First-principles data

[binary-encounter-Bethe (BEB) theory on G0W0 levels//ωB97X-D3(BJ)] gaseous FeS, name: iron monosulfide (remark: not checked against measurements): 70 eV total electron ionisation (EI) cross-section = 9.08 Å², 100 eV total electron ionisation (EI) cross-section = 8.71 Å², 200 eV total electron ionisation (EI) cross-section = 7.01 Å², 500 eV total electron ionisation (EI) cross-section = 4.28 Å², 1000 eV total electron ionisation (EI) cross-section = 2.66 Å²
[optB86b-vdW on r2SCAN geometries] TiAl3 in I4/mmm, V migration by the vacancy mechanism, starting from V on Al's site and a vacancy of Al, whose lowest pair has V moved to Ti's site (remark: not checked against measurements; a lower, disordered structure isn't counted; the host rearranges differently round the pair and the lone vacancy): binding energy of the solute–vacancy pair (positive values mean binding) = 0.25 eV
[HSE06 hybrid DFT] substitutional arsenic on the silicon site in the vicinity of the polar-face 4H-SiC/SiO2 interface, 2.5 Å into the amorphous SiO2 from interface 2, the C face, (000-1), of 4H-SiC against SiO2, at a site bonded to 1 C + 3 O (remark: one site in one model; this method missed its lab check): vertical transition level for charge 0 to -1 above the VBM of 4H-SiC = 2.84 eV, lattice relaxation energy following the vertical 0 → -1 transition = 0.59 eV, vertical transition level for charge -1 to 0 above the VBM of 4H-SiC = 1.65 eV, lattice relaxation energy following the vertical -1 → 0 transition = 0.60 eV, ΔQ between the relaxed geometries of charge states 0 and -1 = 1.7 amu^½ Å
[HSE06 hybrid DFT] single Si vacancy in the near-interface region of HfSiO4 on (001)-oriented Si, 4.6 Å into the Si from interface 1, the upper (001) face of Si against HfSiO4, at a site bonded to 4 Si (remark: one site in one model; a nearby site is lower; a lower state of another sort isn't counted; not converged with the cell's size; this method missed its lab check): vertical charge transition level above the Si VBM (charge +1 → 0) = 0.37 eV, lattice relaxation energy following the vertical +1 → 0 transition = 0.36 eV, ΔQ between the relaxed geometries of charge states +1 and 0 = 6.5 amu^½ Å
[r2SCAN ΔSCF] alpha-quartz SiO2 in P3221, Al on Si's site next to interstitial Na, charge 0, atom: Al with 4 O at 1.70 to 1.77 Å, part of the defect (remark: such values missed their lab check, which had only other elements): Al 2p BE shift referenced to the aluminum-on-silicon defect with charge -1 = 1.24 eV, initial-state component of the Al 2p XPS chemical shift, referenced to aluminum substituting for silicon in the -1 charge state = 1.24 eV, final-state relaxation contribution to the Al 2p BE shift (reference: Al on the Si sublattice at charge -1) = 0.00 eV
[rev-vdW-DF2] HCO adsorbed on Mo(321) precovered with 2.4 (Cp) per nm², 1.67 nm² cell (remark: the layer rearranges into a lower form than its reference): Bader charge on the adsorbate (net) = -1.19 e, ΔΦ_ads = 0.05 eV, highest harmonic vibrational frequency of the adsorbate = 2870 cm-1
[HSE06 on r2SCAN geometries] amorphous indium gallium zinc oxide with an atomic ratio of In:Ga:Zn = 4:2:3, In atom (neighbours O at 2.11, 2.11, 2.19 and 2.29 Å; nearest metal Zn at 3.28 Å; 2.32 Å from the defect) with the most spin in its sphere at an O vacancy holding one H (charge 0; as H on metal; the missing O was bonded to 3 In; nearest metals In at 2.1 Å, In at 2.2 Å, In at 2.3 Å, Ga at 3.0 Å and Zn at 3.4 Å) (remark: a learned potential made the glass; it may ionize in a larger cell; this form is never the stable one in HSE06): s-orbital spin population in the atom's PAW sphere = 0.214 electrons, α minus β p-electron population in the atom's PAW sphere = 0.047 electrons, atomic d spin population ρd within the PAW radius = 0.003 electrons
[PBE0-D3(BJ) on r2SCAN+rVV10 geometries] GeO2 with an amorphous structure, one Ar atom, at one cell's bottleneck, in a ring of 8 Ge and 8 O atoms, centred 2.09 Å from the nearest atom of the undisturbed glass, closest contact Ar to O 2.60 Å (remark: not checked against measurements; a learned potential made the glass): overall permeation barrier along the optimal minimum-energy path (MEP) through the glass, referenced to the isolated gas species = 1.08 eV, bottleneck energy of the easiest diffusion path through the glass, relative to the most stable site = 1.30 eV
[r2SCAN meta-GGA] MoC in P-6m2, vacancy-assisted magnesium migration, on Mo's site, paired with a vacancy of Mo (remark: not checked against measurements; activation energies built on it missed their lab check): Em in the (001) plane = 2.90 eV, upper bound on the 3D migration barrier = 3.28 eV, energy of the highest solute–vacancy exchange transition state above the lowest-energy solute–vacancy pair = 1.01 eV
[rev-vdW-DF2] C atom adsorbed on Ir(111) at a N precoverage of 5.8 nm⁻², 1.03 nm² cell: shortest adsorbate-to-substrate C–Ir bond distance = 1.92 Å
[r2SCAN+rVV10] anatase TiO2 with 1 Er for Ti and 1 F for O in 16 formula units, lowest arrangement found, stress-free, space group Pm, the ideal anatase cell's axes a ≤ b (remark: not checked against measurements; functionals disagree on whether it's polar; includes local shifts around the defects): average polar shift of Ti in the a direction = 0.000 Å, average Ti polar off-centering along b = 0.006 Å, average Ti polar off-centering along c = 0.020 Å
[HSE06 on r2SCAN geometries] a-Ga-Zn-O (cation ratio Ga:Zn = 2:1), Zn atom (bonded to 5 O; 2.07 Å from the defect) at an O vacancy with one H 3.6 Å away (charge -1; as H on metal; the missing O was bonded to 2 Ga and 1 Zn; the metals nearest to the vacant site are Ga at 1.5 Å, Ga at 1.6 Å, Zn at 2.1 Å, Ga at 3.2 Å and Ga at 3.2 Å) (remark: such values missed their lab check; a learned potential made the glass; metals trap two of the electrons; includes a lasting rearrangement of the glass): nuclear quadrupole coupling constant C_Q of ⁶⁷Zn = -11.5 MHz
[PBEsol ΔSCF on r2SCAN+rVV10 geometries] fluorinated m-HfO2(-111) at a coverage of 18.3 F atoms nm⁻², Hf atom (bonded to 4 I, and to 2 F of the surface) of intact adsorbed HfI4, coverage 0.76 per nm² (remark: its lab check passed, but had no case like this; the surface is metastable, as it has a lower form; its calibration, in a metal, may not carry over; at best metastable, as a reacted form is lower; a bond of the surface opens; less sure for a transition metal in a compound): Hf 4f7/2 core ionization energy (relative to the vacuum level of the surface with no adsorbate, calibrated using one experimental peak) = 22.62 eV
[HSE06 hybrid DFT] diamond cubic Si in Fd-3m, Au on Si's site next to interstitial Na, charge -1, spin 1/2, about C1 symmetry, nucleus: Si with 4 Si at 2.35 to 2.36 Å, 3.83 Å from the atom with the most spin: net unpaired spin inside the atomic Voronoi polyhedron = 0.027 electrons, s-orbital spin population in the atom's PAW sphere = 0.003 electrons, net p-electron spin within the atom's projector augmented-wave sphere = 0.010 electrons, Nd↑ − Nd↓ in the atom's PAW sphere = 0.001 electrons
[r2SCAN+rVV10] β-Si3N4(0001) with 6.0 OH and 6.0 NH per nm², gain peak (mostly the antisymmetric deformation of CH3 bonded to N; the 3rd highest in wavenumber of 3 such) in the infrared difference spectrum (after less before, reacting groups only, field normal to the surface, 20 cm-1 line width) of the step O-H* + Hf(NMe2)4 → O-Hf(NMe2)3* + HNMe2, 1.5 nm² cell (remark: not checked against measurements; the product may have lower forms): per-cell gain in infrared absorption intensity, given as that of one equally tall line = 8.7 km/mol
[r2SCAN on HSE06 geometries] MgO in Fm-3m, sodium on the magnesium site adjacent to sodium on the magnesium site, charge 0, spin 1, about D2h symmetry (remark: HSE06, which gave the structure, may spread the hole too far): combined contribution of all magnesium atoms to the net spin magnetisation = -0.05 electrons, combined contribution of all sodium atoms to the net spin magnetisation = 0.01 electrons, combined contribution of all oxygen atoms to the net spin magnetisation = 2.03 electrons
[DD-r2SCAN + one-dimensional multiphonon theory with HSE06 coupling] β-Ga2O3 in C2/m, fluorine on the oxygen site adjacent to a vacancy on the gallium sublattice, on the Ga site with 4 O neighbours at a mean 1.84 Å and the O site with 3 Ga neighbours at a mean 1.91 Å, net spin 1 μB at charge -1 and 0 μB at charge -2, in a metastable form at charge -1 (remark: such values missed their lab check badly, and real capture can be far faster): σn (direct multiphonon, 300 K, q = -1) = 2e-22 cm²
[ωB97X-D3(BJ)] WOF4 + Al(C2H5)3 → WO(C2H5)F3 + Al(C2H5)2F (gas-phase ligand exchange): entropy of the singlet transition state for step 1 of 2 relative to the separated reactants at 298 K and 1 bar = -183.2 J/(mol K), ΔE_ZPE (separated reactants → transition state of singlet step 1 of 2) = 5.3 kJ mol⁻¹
[r2SCAN meta-GGA] Ru in P63/mmc, Al-B pair (Al on Ru's site and interstitial B), 96-site supercell (remark: not checked against measurements; the interaction reaches far, so further shells and periodic images may matter; only an order of magnitude, with no vibrational entropy): base-10 logarithm of the mass-action constant for pair formation at 100 °C (dilute solution, concentrations per host atom) = 2.8, base-10 logarithm of the mass-action constant for pair formation at 400 °C (dilute solution, concentrations per host atom) = 2.1
[HISS] Au_Si + H near the Si4O5N2/Si(001) interface, 3.4 Å into the Si from interface 1 (remark: one site in one model; not checked against measurements): H binding energy at fixed charge state q = +1 (free-atom reference, positive = bound) = 2.52 eV, H binding energy at fixed charge state q = 0 (free-atom reference, positive = bound) = 2.59 eV, H binding energy at fixed charge state q = -1 (free-atom reference, positive = bound) = 2.39 eV, H binding energy at fixed charge state q = -2 (free-atom reference, positive = bound) = 2.34 eV, energy gained on binding a free hydrogen atom when the Fermi level lies at the valence band maximum of silicon = 2.52 eV, binding energy relative to an isolated H atom with the Fermi level at Si midgap (positive = bound) = 2.58 eV
[r2SCAN meta-GGA] HfSiO4 in I41/amd, diffusion of interstitial molybdenum, path: the lowest for long-range travel along one line, charge +2 (remark: the supercell may bias an open shell's anisotropy; not checked against measurements): ΔP_min, lowest principal value of the transition-state elastic dipole tensor less the orientational average of the ground-state one (P > 0 for expansion) = -3.7 eV, middle principal value of the elastic dipole difference between the transition state and the orientational average of the ground state, positive for expansion = 3.4 eV, maximum eigenvalue of the elastic dipole difference P_saddle − ⟨Pgs⟩, with ⟨ ⟩ the average over orientations (positive = expansive) = 9.9 eV
[HSE06 ΔSCF on r2SCAN+rVV10 geometries] OH/H-terminated Si0.5Ge0.5(100) (OH on Si and H on Ge of each dimer, alternating sides along the row), surface O atom (bonded to H, and to Al of the adsorbate; accepting an H bond from O; 0.6 Å above the adsorbate-free surface's top heavy atom) beside reacted AlMe3 (split into C2H7AlO (with OH from the slab, with no bond to the surface) and CH3 (on Si)), coverage 0.82 per nm² (remark: its lab check passed, but had no case like this; one random arrangement of the alloy; other products may be lower): O 1s core ionization energy (relative to the vacuum level of the surface with no adsorbate, calibrated using one experimental peak) = 536.25 eV
[HSE06 (relaxed in HSE06)] Cl occupying the oxygen site in a-InGaZnO4 cooled from the melt at 3 K/ps, at an O site originally bonded to Ga at 1.85 Å, Zn at 1.96 Å, In at 2.16 Å, In at 2.38 Å (remark: a learned potential made the glass; not checked against measurements; one site in one model): Fermi level, counted upwards from the conduction band minimum, at which the ion takes two electrons and parts into a neutral O vacancy and a distant ion (charge +1) = 0.28 eV
[r2SCAN meta-GGA] a-Ga-Zn-O (cation ratio Ga:Zn = 5:1), O atom (bonded to 2 Ga and 1 Zn; 2.73 Å from the defect) at an O vacancy holding two H (charge +2; as one H on metal and a hydroxyl; the missing O was bonded to 3 Ga; nearest metals Ga at 1.8 Å, Ga at 1.8 Å, Ga at 2.5 Å, Ga at 3.3 Å and Ga at 3.4 Å) (remark: not checked against measurements; a learned potential made the glass; without the cell's charged background, about 0.2 eV higher per unit of positive charge; with the core hole its sign may differ): initial-state O 1s core-level shift (CLS) from the mean O binding energy in the defect-free film = 0.62 eV, O 1s binding energy shift in the initial-state approximation, relative to the same atom without the defect = 0.42 eV